formula	symmetry	system	functional	ionisation energy [eV]
BiSbI6	R3	2D sheet, 3 monolayers	revPBE+D3	5.8
HgZn5Te6	Cm	(010) surface, 6.5 Å film	GGA-PBEsol	5.1